First-principles data

tetragonal La₂Zr₂O₅Te₂ (I4/mmm, No. 139) by r²SCAN shifted to the HSE06 gap+SOC => refractive index at 589 nm (across c) 2.80, refractive index at 589 nm (along c) 2.65
Tl2PbMnBr6 (R-3) by r²SCAN+U+rVV10 shifted to the HSE06 gap => refractive index at 589 nm (across c) 2.26, refractive index at 589 nm (along c) 2.17
rhombohedral Li₄TbHo₃Te₈ (R3̄m, No. 166) by r²SCAN+rVV10 shifted to the HSE06 gap => refractive index at 589 nm (across c) 3.25, refractive index at 589 nm (along c) 2.98
monoclinic ZnFeGe₂O₆ (P2₁/c, No. 14) by r²SCAN+U shifted to the HSE06 gap => refractive index at 589 nm (at 35° from c) 1.90, refractive index at 589 nm (along b) 1.91, refractive index at 589 nm (at 22° from a) 1.94